Crystal & Symmetry & Method & Remark & Formation energy [eV/atom] \\
\hline
Ga$_{2}$InNSb$_{2}$ & P3m1 & PBEsol & - & 0.3 \\
HfSn$_{2}$SiO$_{8}$ & C2/m & SCAN & doubtful: it includes the strain energy of another functional's geometry & -2.6 \\
Be3ZnO4 & Amm2 & r²SCAN & doubtful: it includes the strain energy of another functional's geometry & -2.5 \\
rhombohedral Al3 Bi1 O6 & R3 & LAK & doubtful: it includes the strain energy of another functional's geometry & -2.7 \\